Formula & Space group & Functional & Result \\
\hline
Li16Ta2ON8 & R-3 & r2SCAN with spin–orbit coupling & valence spin splitting 0.00 meV; valence spin splitting coefficient α 0.00 eV Å; conduction spin splitting 0.00 meV; conduction spin splitting coefficient α 0.00 eV Å \\
trigonal TlPbAsF6 & P3, trigonal & r2SCAN with spin–orbit coupling & valence spin splitting 6 meV; valence spin splitting coefficient α 0.06 eV Å; conduction spin splitting 36 meV \\
triclinic C16H13FO2S & P-1, triclinic & r2SCAN with spin–orbit coupling & valence spin splitting 0.00 meV; valence spin splitting coefficient α 0.00 eV Å; conduction spin splitting 0.00 meV; conduction spin splitting coefficient α 0.00 eV Å \\
monoclinic C9H8Cl2O & P21/c, monoclinic & r2SCAN with spin–orbit coupling & valence spin splitting 0.00 meV; valence spin splitting coefficient α 0.00 eV Å; conduction spin splitting 0.00 meV; conduction spin splitting coefficient α 0.00 eV Å \\
tetragonal Li2TlTaS4 & I-42m, tetragonal & r2SCAN with spin–orbit coupling & valence spin splitting 0.00 meV; valence spin splitting coefficient α 0.06 eV Å; conduction spin splitting 41 meV; conduction spin splitting coefficient α 0.29 eV Å \\
monoclinic CuAsP & P21/c, monoclinic & r2SCAN with spin–orbit coupling & valence spin splitting 0.00 meV; valence spin splitting coefficient α 0.00 eV Å; conduction spin splitting 0.00 meV; conduction spin splitting coefficient α 0.00 eV Å \\
trigonal Ba3CdSb2O9 & P-3m1, trigonal & r2SCAN with spin–orbit coupling & valence spin splitting 0.00 meV; valence spin splitting coefficient α 0.00 eV Å; conduction spin splitting 0.00 meV; conduction spin splitting coefficient α 0.00 eV Å \\
orthorhombic CsPbPO4 & Pnma, orthorhombic & r2SCAN with spin–orbit coupling & valence spin splitting 0.00 meV; valence spin splitting coefficient α 0.00 eV Å; conduction spin splitting 0.00 meV; conduction spin splitting coefficient α 0.00 eV Å \\
BiScO3 & Pnma & r2SCAN with spin–orbit coupling & valence spin splitting 0.00 meV; valence spin splitting coefficient α 0.00 eV Å; conduction spin splitting 0.00 meV; conduction spin splitting coefficient α 0.00 eV Å \\
monoclinic Tl2Nb3Br9 & C2/m, monoclinic & r2SCAN with spin–orbit coupling & valence spin splitting 0.00 meV; valence spin splitting coefficient α 0.00 eV Å; conduction spin splitting 0.00 meV; conduction spin splitting coefficient α 0.00 eV Å \\
LiNb3O8 & Cm & r2SCAN with spin–orbit coupling & valence spin splitting 1 meV; conduction spin splitting 16 meV \\
C9H12N4O3 & P-1 & r2SCAN with spin–orbit coupling & valence spin splitting 0.00 meV; valence spin splitting coefficient α 0.00 eV Å; conduction spin splitting 0.00 meV; conduction spin splitting coefficient α 0.00 eV Å \\
rhombohedral TlAsO3 & R-3, rhombohedral & r2SCAN with spin–orbit coupling & valence spin splitting 0.00 meV; valence spin splitting coefficient α 0.00 eV Å; conduction spin splitting 0.00 meV; conduction spin splitting coefficient α 0.00 eV Å \\
monoclinic SrLaAgS3 & C2/m, monoclinic & r2SCAN with spin–orbit coupling & valence spin splitting 0.00 meV; valence spin splitting coefficient α 0.00 eV Å; conduction spin splitting 0.00 meV; conduction spin splitting coefficient α 0.00 eV Å \\
tetragonal Sr4CaS5 & I4/mmm, tetragonal & r2SCAN with spin–orbit coupling & valence spin splitting 0.00 meV; valence spin splitting coefficient α 0.00 eV Å; conduction spin splitting 0.00 meV; conduction spin splitting coefficient α 0.00 eV Å \\
C8H6F3IO6S & P-1 & r2SCAN with spin–orbit coupling & valence spin splitting 0.00 meV; valence spin splitting coefficient α 0.00 eV Å; conduction spin splitting 0.00 meV; conduction spin splitting coefficient α 0.00 eV Å \\
orthorhombic scandium oxyfluoride (ScOF) & Pnma, orthorhombic & r2SCAN with spin–orbit coupling & valence spin splitting 0.00 meV; valence spin splitting coefficient α 0.00 eV Å; conduction spin splitting 0.00 meV; conduction spin splitting coefficient α 0.00 eV Å \\
rhombohedral K7SrLu2B15O30 & R32, rhombohedral & r2SCAN with spin–orbit coupling & valence spin splitting 11 meV; valence spin splitting coefficient α 0.11 eV Å; conduction spin splitting 0.00 meV \\
tetragonal La3WN5 & I4/mcm, tetragonal & r2SCAN with spin–orbit coupling & valence spin splitting 0.00 meV; valence spin splitting coefficient α 0.00 eV Å; conduction spin splitting 0.00 meV; conduction spin splitting coefficient α 0.00 eV Å \\
orthorhombic AgScGeS3 & Cmcm, orthorhombic & r2SCAN with spin–orbit coupling & valence spin splitting 0.00 meV; valence spin splitting coefficient α 0.00 eV Å; conduction spin splitting 0.00 meV; conduction spin splitting coefficient α 0.00 eV Å \\
orthorhombic C5H4Cl2N2O & Pna21, orthorhombic & r2SCAN with spin–orbit coupling & valence spin splitting 3 meV; conduction spin splitting 0.00 meV \\
triclinic C7H5ClN2O2 & P-1, triclinic & r2SCAN with spin–orbit coupling & valence spin splitting 0.00 meV; valence spin splitting coefficient α 0.00 eV Å; conduction spin splitting 0.00 meV; conduction spin splitting coefficient α 0.00 eV Å \\
orthorhombic Li2MgBr4 & Cmmm, orthorhombic & r2SCAN with spin–orbit coupling & valence spin splitting 0.00 meV; valence spin splitting coefficient α 0.00 eV Å; conduction spin splitting 0.00 meV; conduction spin splitting coefficient α 0.00 eV Å \\
triclinic C5H9NO5Rh & P-1, triclinic & r2SCAN with spin–orbit coupling & valence spin splitting 0.00 meV; valence spin splitting coefficient α 0.00 eV Å; conduction spin splitting 0.00 meV; conduction spin splitting coefficient α 0.00 eV Å \\
KHgAsO4 & I-4 & r2SCAN with spin–orbit coupling & valence spin splitting 62 meV; conduction spin splitting 0.00 meV \\
tetragonal YbHAt & P4/nmm, tetragonal & r2SCAN with spin–orbit coupling & valence spin splitting 0.00 meV; valence spin splitting coefficient α 0.00 eV Å; conduction spin splitting 0.00 meV; conduction spin splitting coefficient α 0.00 eV Å \\
Ag2BeSnSe4 & I-42m & r2SCAN with spin–orbit coupling & valence spin splitting 13 meV; valence spin splitting coefficient α 1.0 eV Å; conduction spin splitting 14 meV; conduction spin splitting coefficient α 1.1 eV Å \\
tetragonal RbTl2Zn2F7 & I4/mmm, tetragonal & r2SCAN with spin–orbit coupling & valence spin splitting 0.00 meV; valence spin splitting coefficient α 0.00 eV Å; conduction spin splitting 0.00 meV; conduction spin splitting coefficient α 0.00 eV Å \\
PdPtS4 & C2/m & r2SCAN with spin–orbit coupling & valence spin splitting 0.00 meV; valence spin splitting coefficient α 0.00 eV Å; conduction spin splitting 0.00 meV; conduction spin splitting coefficient α 0.00 eV Å \\
monoclinic XeF3 & P21/c, monoclinic & r2SCAN with spin–orbit coupling & valence spin splitting 0.00 meV; valence spin splitting coefficient α 0.00 eV Å; conduction spin splitting 0.00 meV; conduction spin splitting coefficient α 0.00 eV Å \\
monoclinic PTO (PbTiO3) & C2/m, monoclinic & r2SCAN with spin–orbit coupling & valence spin splitting 0.00 meV; valence spin splitting coefficient α 0.00 eV Å; conduction spin splitting 0.00 meV; conduction spin splitting coefficient α 0.00 eV Å \\
C12H44Cl6N6O4 & P-1 & r2SCAN with spin–orbit coupling & valence spin splitting 0.00 meV; valence spin splitting coefficient α 0.00 eV Å; conduction spin splitting 0.00 meV; conduction spin splitting coefficient α 0.00 eV Å \\